crystal	case	functional	remark	average distance between the defect O and its 3 neighbouring Ga atoms in a supercell of 64 lattice sites sampled at a single k-point [angstrom]	total spin magnetic moment [Bohr magnetons]
3C-gallium phosphide	O dopant on a P site complexed with a Ga vacancy, -2 charge state, C_3v configuration	r²SCAN	the cell may be too small	2.001	0